First-principles data

4H-silicon carbide (P63mc), fluorine-oxygen pair (F_i–O_i), 4H polytype, charge 0, spin 1/2, about Cs symmetry, nucleus: Si with 1 O at 1.75 Å, 1 F at 1.80 Å and 3 C at 1.89 Å, 2.72 Å from the atom with the most spin | PBEsol on HSE06 geometries (remark: this charge is never the stable one; the isotropic part lacks core polarization) | isotropic hyperfine constant a(²⁹Si) -45.1 MHz | anisotropic ²⁹Si hyperfine constant b (A∥ = a + 2b) -4.54 MHz
diamond cubic silicon, nitrogen interstitial defect, charge 0, spin 1/2, about Cs symmetry, nucleus: Si with 1 N at 1.78 Å and 4 Si at 2.33 to 2.65 Å, 2.65 Å from the atom with the most spin | r2SCAN on HSE06 geometries (remark: rough, as it's sensitive to the k-mesh; the isotropic part lacks core polarization) | isotropic hyperfine constant a(²⁹Si) -13.5 MHz | anisotropic ²⁹Si hyperfine constant b (A∥ = a + 2b) -2.23 MHz